Within ωB97M-V//ωB97X-D3(BJ), gaseous TaO(OMe)2⁺ (cation of: dimethoxooxotantalum) is found to have a spin multiplicity of the ground state of 1.

gaseous CoCp(CNMe) (name: (cyclopentadienyl)(methyl isocyanide)cobalt) was studied in ωB97M-V//ωB97X-D3(BJ), where its spin multiplicity of the ground state equals 3.

Within ωB97M-V//ωB97X-D3(BJ), gaseous MoF3(NH2) (name: amidotrifluoromolybdenum) is found to have a spin multiplicity of the ground state of 3.

gaseous TeO⁺ (cation of: tellurium monoxide) was studied in ωB97M-V//ωB97X-D3(BJ), where its spin multiplicity of the ground state equals 2.

Within ωB97M-V//ωB97X-D3(BJ), gaseous InMe(AsH3) (name: (arsine)(methyl)indium) is found to have a spin multiplicity of the ground state of 1.

gaseous NbF2Cl⁺ (cation of: chlorodifluoroniobium) was studied in ωB97M-V//ωB97X-D3(BJ), where its spin multiplicity of the ground state equals 2.

gaseous GeH(NH2) (name: amidohydridogermanium) was studied in ωB97M-V//ωB97X-D3(BJ), where its spin multiplicity of the ground state equals 1.

gaseous MoI⁻ (anion of: molybdenum monoiodide) was studied in ωB97M-V//ωB97X-D3(BJ), where its spin multiplicity of the ground state equals 7.